{"compound": "thermal ALD of Co on Co(0001) using CoCl2 and HCOOH", "system": "doses: 10 Pa for 2 s then 100 Pa for 10 s, with 5 s purges", "method": "a mean-field microkinetic model on rev-vdW-DF2 (worse than guessing on published processes)", "remark": "this model missed its lab check; growth may be false or begin too cold, as the functionals may put it too far downhill; may miss an oxide, with no Hubbard U; no growth of Co; growth may be false, as a reactant would probably just condense", "net GPC (Co, 100 °C) [atoms/nm²]": 0.00}